DFT results

* AlB3N4 (Imm2), at 6 GPa: rev-vdW-DF2 calculated electronic band gap 2.8 eV
* rhombohedral GaSbSe$_3$ (R3m), external pressure of 8 GPa: DFT (PBEsol) calculated electronic band gap 0.0 eV